## Si dangling bond with three O back-bonds near the nitrided SiO2/Si0.75Ge0.25(110) interface, with the Si0.75Ge0.25 strained to Si, 6.1 Å into the amorphous SiO2 from interface 1, total charge 0, reaction: Si• + HF → Si-F + H
DFT-HSE06 results
remark: one path at one site in one model; the released atom ends up bonded, not free; not checked against measurements
energy at the top of the minimum-energy path relative to the unreacted neutral dangling bond and isolated HF: 0.79 eV
EFS − E(DB⁰) − E(HF, gas): -1.83 eV

## Ir migration along the Σ5 (310)[001] symmetric tilt grain boundary in fcc Rh
RPBE results
remark: the same calculation in r2SCAN missed its lab check; may depend on the cell's width
Em(Ir_i) along [1-30], interstitial or interstitialcy: 0.49 eV

## reaction Cu(hfac)2* → Cu(hfac)* + hfac* on Al-terminated θ-CuAl2(001) precovered with 1.6 CH3CH(CH2)CH3 per nm², 1.83 nm² cell, hfac: hexafluoroacetylacetonate
rev-vdW-DF2 results
remark: the layer has a lower arrangement that the search missed; the saddle has no imaginary mode on a rigid slab; the surface itself rearranges
dTS(Cu-O), breaking bond: 2.74 Å
net QTAIM charge on the adsorbate in the transition state: -5.32 e
ZPE correction to the forward barrier: -0.01 eV

## reaction cyclo[CCHCHCHCHCH]* → cyclo[CCCHCHCHCH]* + H* on Si-terminated Mo5Si3(110)
harmonic transition-state theory on RPBE//rev-vdW-DF2 results
log₁₀ of the forward rate constant kf (s⁻¹) at 200 °C: 2.6
log₁₀ of the forward rate constant kf (s⁻¹) at 300 °C: 4.3
log₁₀ of the forward rate constant kf (s⁻¹) at 400 °C: 5.5
log10 of the reverse rate coefficient in s⁻¹ per surface site at 300 °C, for unit coverages of the reacting species: -0.1

## zinc-blende ZnS (F-43m, #216), interstitial silicon atom (Si_i)
G0W0 from r2SCAN + r2SCAN relaxation energies results
remark: a lower state may be missing; the guest may have taken a host atom's site; the host's gap may be too narrow; not converged with the cell's size; not checked against measurements
ε(0/+2) − Ev: 2.11 eV

## Ir (Fm-3m), cleavage through a sheet of Cr on Ir sites in the (111) plane, 3.91 Cr per nm² or 1 per 4 primitive cells of the plane, neutral cell, cut between atomic planes 2.22 Å apart
DFT-r2SCAN results
remark: r2SCAN probably overstates the clean faces' magnetism
largest local moment μ_max in the unrelaxed, widely separated halves: 2.87 μB

## NbSi2 (P6222, #180), vacancy-mediated migration of sodium, occupying the Si lattice site, associated with a missing Si atom
PBEsol on r2SCAN geometries results
remark: not checked against measurements; activation energies built on it missed their lab check
migration energy along [001]: 1.47 eV
upper bound on the migration barrier for three-dimensional diffusion: 1.58 eV
energy of the highest solute–vacancy exchange transition state above the lowest-energy solute–vacancy pair: 0.08 eV

## 4H-SiC (P63mc, #186), substitutional scandium on the silicon site neighboring the carbon self-interstitial (Sc_Si–C_i), quasi-cubic Si site, spin moment 0 μB in charge state +1 and 1 μB in charge state 0
DFT-r2SCAN results
ΔQ in the one-dimensional configuration coordinate diagram (+1/0): 1.76 amu^½ Å
maximum ionic displacement between the +1 and 0 charge states: 0.21 Å

## oxygen vacancy with an added fluorine atom near the interface of SiO2 deposited on the polar faces of Al0.25Ga0.75N, within amorphous SiO2, 1.0 Å from interface 1 (Al0.25Ga0.75N (0001), metal face, against SiO2)
DFT-r2SCAN results
remark: one site in one model; one charge is only metastable; the same calculation in HSE06 missed its lab check
+1/0 trap level above the Al0.25Ga0.75N valence band edge: 3.04 eV

## H:Si0.5Ge0.5(100)-(2×1) with both atoms of every dimer singly H-terminated, F atom (in F3S; bonded to S; F-S 1.59 Å) of reacted SF4 (split into F3S (on Ge) and F (on Si)), adsorbed at an areal density of 0.82/nm²
r2SCAN ΔSCF on r2SCAN+rVV10 geometries results
remark: not checked against measurements; one random arrangement of the alloy; other products may be lower; less sure, as electrons probably drifted into a level that the hole pulls down
F 1s core-level shift vs. the mean of the 4 F atoms bonded to S in gas-phase SF4: -2.90 eV
final-state component of the F 1s core-level shift (CLS) vs. F bonded to S in gas-phase SF4, mean of 4 such atoms: -2.29 eV

## Mg/Ta co-substituted wurtzite GaN with cation-site fractions of 4.17% Mg and 2.08% Ta, zero external stress, single Ga45Mg2TaN48 SQS cell, concerted ferroelectric switching via layered hexagonal geometry
DFT-PBEsol results
remark: not checked against measurements
activation barrier for ferroelectric switching: 411.5 meV per formula unit
total energy change on polarization reversal with the dopant configuration frozen: 0.4 meV per formula unit
spontaneous polarisation along c, taken as half the switched charge: 132.1 μC cm⁻²

## three-coordinated Si defect (2 × N, 1 × O neighbors) near the interface of Si(001) with Si4O5N2, 4.1 Å into the amorphous Si4O5N2 from interface 1, total charge 0, reaction: Si-H + HCl → Si-Cl + H2
DFT-r2SCAN results
remark: one path at one site in one model; not checked against measurements
energy of the initial state with respect to a lone neutral passivated site and a free HCl molecule: 0.41 eV
saddle-point energy measured from the neutral passivated site and a gas-phase HCl molecule at infinite separation: 1.04 eV
energy of the reaction end point, taking the isolated charge-neutral passivated site plus HCl(g) as zero: 0.40 eV
reaction energy from isolated reactants to isolated products: 0.41 eV